Calculated properties

At the PBEsol level, the Sr-Ag-Al compound SrAg3Al2 in P6/mmm shows a formation energy per atom of -0.26 eV per atom.